Task: estimate the r²SCAN+rVV10 result for CuZn(OH)2F2 (space group Fdd2).
Answer: theoretical density 4.77 g/cc, energy relative to the most stable decomposition products 16 meV/atom and atomization energy per atom 3.82 eV per atom

Q: What does r²SCAN give for ordered In0.2Al0.8P (space group R3m)?
A: The theoretical density is 2.91 g/cc, the energy relative to the most stable decomposition products is 20 meV/atom and the atomization energy per atom is 4.02 eV per atom.

Q: What does r²SCAN give for TaReSi (space group P-62m)?
A: The theoretical density is 14.84 g/cc, the energy relative to the most stable decomposition products is 22 meV/atom, the atomization energy per atom is 7.25 eV per atom and the D(EF) is 0.73 per eV per atom.

Q: What does GGA-PBEsol give for NdSn4Sb4 (space group R-3m)?
A: The theoretical density is 6.92 g/cc and the D(EF) is 0.51 per eV per atom.

Q: What does r²SCAN+U give for Ca2V3O8 (space group C2/m)?
A: The theoretical density is 3.83 g/cc and the energy relative to the most stable decomposition products is 23 meV/atom.

Q: What does r²SCAN+rVV10 give for Ag2TiBr2F4 (space group I4/mmm) (no spin)?
A: The theoretical density is 4.84 g/cc, the atomization energy per atom is 4.14 eV per atom and the D(EF) is 0.21 per eV per atom.

Task: estimate the GGA-PBE result for MgZn2-type EuMg2.
Answer: theoretical density 3.82 g/cc, energy relative to the most stable decomposition products -28 meV/atom, atomization energy per atom 1.77 eV per atom and D(EF) 0.86 per eV per atom

Q: What does r²SCAN give for U4CPS2 (space group R-3m)?
A: The theoretical density is 10.68 g/cc, the energy relative to the most stable decomposition products is 30 meV/atom, the atomization energy per atom is 6.12 eV per atom and the D(EF) is 1.05 per eV per atom.

Task: estimate the r²SCAN result for Sm2Au2Cd (space group P4/mbm).
Answer: theoretical density 10.98 g/cc, energy relative to the most stable decomposition products 2 meV/atom and D(EF) 0.75 per eV per atom

Q: What does r²SCAN give for EuAuSi (space group P-6m2)?
A: The theoretical density is 9.09 g/cc, the energy relative to the most stable decomposition products is 19 meV/atom, the atomization energy per atom is 4.18 eV per atom and the D(EF) is 1.09 per eV per atom.

Task: estimate the r²SCAN result for Na4Au3 (space group P6/mmm).
Answer: theoretical density 7.46 g/cc, atomization energy per atom 2.36 eV per atom and D(EF) 0.253 per eV per atom

Task: estimate the r²SCAN+D4 result for SiPH6I (space group Cm).
Answer: theoretical density 2.14 g/cc

Task: estimate the GGA-PBE result for Pb3Th2Cl14 (space group C2).
Answer: theoretical density 2.09 g/cc and atomization energy per atom 3.89 eV per atom

Task: estimate the r²SCAN+rVV10 result for Na2CdSe2 (space group Cc).
Answer: theoretical density 4.09 g/cc, energy relative to the most stable decomposition products 28 meV/atom and atomization energy per atom 2.84 eV per atom

Task: estimate the r²SCAN result for Li2Gd3Mg13Ru2 (space group P4/mmm).
Answer: theoretical density 3.76 g/cc, energy relative to the most stable decomposition products 23 meV/atom, atomization energy per atom 2.59 eV per atom and D(EF) 0.40 per eV per atom

Task: estimate the r²SCAN result for CaWO4 (space group I41/a).
Answer: theoretical density 6.14 g/cc, energy relative to the most stable decomposition products -130 meV/atom and atomization energy per atom 6.43 eV per atom
When it is measured, the density is 6060 kg/m³.

Task: estimate the r²SCAN result for CaThF4 (space group P4/mmm).
Answer: theoretical density 6.62 g/cc, atomization energy per atom 5.68 eV per atom and D(EF) 0.045 per eV per atom

Task: estimate the r²SCAN result for W4Be2C5 (space group R-3m).
Answer: theoretical density 13.21 g/cc, energy relative to the most stable decomposition products 40 meV/atom, atomization energy per atom 7.22 eV per atom and D(EF) 0.13 per eV per atom

Task: estimate the GGA-PBE result for Ca2Pt3O8 (space group R-3m).
Answer: theoretical density 7.46 g/cc, energy relative to the most stable decomposition products -59 meV/atom and atomization energy per atom 4.88 eV per atom

Task: estimate the r²SCAN+rVV10 result for GeC4F3 (space group P2).
Answer: theoretical density 3.19 g/cc, energy relative to the most stable decomposition products 41 meV/atom, atomization energy per atom 5.89 eV per atom and D(EF) 0.00 per eV per atom

Q: What does r²SCAN give for Sc2Ti2Fe2P3 (space group Amm2)?
A: The theoretical density is 4.98 g/cc, the energy relative to the most stable decomposition products is 110 meV/atom, the atomization energy per atom is 5.14 eV per atom and the D(EF) is 0.47 per eV per atom.

Task: estimate the r²SCAN result for TiMn4ZnGa2 (space group I41/amd).
Answer: theoretical density 6.89 g/cc, atomization energy per atom 3.34 eV per atom and D(EF) 0.475 per eV per atom

Q: What does GGA-PBE give for HoCrB4 (space group Cmmm)?
A: The theoretical density is 7.44 g/cc, the energy relative to the most stable decomposition products is 6 meV/atom and the D(EF) is 0.05 per eV per atom.

Q: What does GGA-PBE give for RbCrI3 (space group P63/mmc)?
A: The theoretical density is 4.37 g/cc, the energy relative to the most stable decomposition products is 77 meV/atom, the atomization energy per atom is 2.53 eV per atom and the D(EF) is 0.53 per eV per atom.